formula & symmetry & method & total magnetic moment per atom [μB per atom] \\
\hline
tetragonal KAlSi & P4/nmm, tetragonal & r²SCAN & 0.0 \\
tetragonal Pt$_5$GeP & P4/mmm, tetragonal & r²SCAN & 0.0 \\
rhombohedral Ca$_2$MgAl$_3$ & R-3m, rhombohedral & r²SCAN & 0.0 \\
rhombohedral Ba$_2$YBiO$_6$ & R-3, rhombohedral & PBEsol & 0.0 \\
orthorhombic AlOBr & Pmmn, orthorhombic & r2SCAN+rVV10 & 0.0 \\
hexagonal Pd$_2$Sn & P6$_3$/mmc, hexagonal & PBE & 0.0 \\
rhombohedral NiTe & R-3m, rhombohedral & r2SCAN+rVV10 & 0.0 \\
orthorhombic NaCl$_3$ & Pnma, orthorhombic & r²SCAN & 0.0 \\
tetragonal LuMg$_2$Zn$_4$ & I4/mmm, tetragonal & PBE & 0.0 \\
orthorhombic LiCaSc$_2$C$_4$ & Immm, orthorhombic & r²SCAN & 0.0 \\
KMo3S3 & P63/m & r2SCAN+rVV10 & 0.0 \\
trigonal HfZrN$_2$S & P3m1, trigonal & r²SCAN & 0.0 \\
rhombohedral Y$_3$Ir$_2$ & R-3, rhombohedral & r²SCAN & 0.0 \\
orthorhombic YNiAl$_2$ & Cmcm, orthorhombic & r2SCAN+rVV10 & 0.0 \\
K2HgSnTe4 & I-42m & HSE06 & 0.0 \\
MgTi4InC2 & P-6m2 & r²SCAN & 0.0 \\